Calculated properties

Task: estimate the SG4 result for tetragonal LaSc$_2$RhZn$_2$ intermetallic in I4mm, no. 107 (remark: doubtful: the cell and its end members may not have kept one structure).
Answer: excess enthalpy over a mechanical mixture of P4/mmm Sc$_3$RhZn$_2$ and P4/mmm La$_3$RhZn$_2$ 54.42 meV atom⁻¹